DFT results

With LDA, we obtain for monoclinic PdSe₂O₅ (space group C2/c) (biaxial ε∥ = -2%, (010) plane) a strain energy Es of 3.055 meV/atom and a half-trace of the in-plane stress tensor (compression negative) of -2.077 GPa. Calculations on orthorhombic Bi₂Se₃ (space group Pnma) (biaxial ε∥ = -1.6%, (010) plane) with PBE+D3(BJ) yield a strain energy Es of 2.895 meV/atom and a half-trace of the in-plane stress tensor (compression negative) of -1.084 GPa. Calculations on monoclinic ordered Ta₀.₅Nb₀.₅N (space group C2/m) (-0.8% uniaxial strain parallel to [100]) with CHGNet 0.3.0 (machine-learned potential) yield a strain energy Es of 0.129 meV/atom and a σ (uniaxial, tension positive) of -0.538 GPa. Calculations on rhombohedral Mg₂SiGeO₆ (space group R3) (biaxial ε∥ = +0.5%, (0001) plane) with MACE-MPA-0+D3(BJ) (machine-learned potential) yield a strain energy Es of 0.699 meV/atom and a half-trace of the in-plane stress tensor (compression negative) of 2.385 GPa. Calculations on tetragonal Cs₂MgH₂F₂ (space group I4/mmm) (-3% uniaxial strain parallel to [001]) with LDA yield a strain energy Es of 2.352 meV/atom and a σ (uniaxial, tension positive) of -1.521 GPa. Calculations on hexagonal-diamond Ge (space group P63/mmc) (+1.2% biaxial strain in the (10-10) plane) with HSE06 (remark: doubtful: it includes the strain energy of another functional's geometry) yield a strain energy Es of 4.125 meV/atom. Calculations on a 2D form of PbTiCl₃I₃ (biaxially strained in plane by -0.8%) with GGA-PBEsol yield a strain energy Es of 0.728 meV/atom and an average in-plane stress (tensile positive) of -0.121 N/m. With LDA, we obtain for orthorhombic W₂TeO₉ (space group Cmmm) (-3.6% uniaxial strain parallel to [100]) (remark: doubtful: it includes the strain energy of another functional's geometry) a strain energy Es of 1.776 meV/atom. Calculations on tetragonal perovskite SrRuO₃ (space group I4/mcm) (biaxial ε∥ = +0.75%, (001) plane) with PET-OMat-S (machine-learned potential) yield a strain energy Es of 1.051 meV/atom and a half-trace of the in-plane stress tensor (compression negative) of 1.766 GPa. With GGA-PBE, we obtain for Pt4GeSi3 (space group Pmc21) (+2% uniaxial strain along [010], other dimensions held) a strain energy Es of 4.523 meV/atom and a σ (uniaxial, tension positive) of 4.628 GPa. With MACE-MPA-0 (machine-learned potential), we obtain for Li6CdIn5 (space group P3m1) (-2.4% biaxial strain in the (0001) plane) a strain energy Es of 6.698 meV/atom and a half-trace of the in-plane stress tensor (compression negative) of -2.384 GPa. With PET-OMat-S+D3(BJ) (machine-learned potential), we obtain for zinc-blende ZnSe (space group F-43m) (+1% biaxial strain in the (001) plane) a strain energy Es of 1.023 meV/atom and a half-trace of the in-plane stress tensor (compression negative) of 0.723 GPa.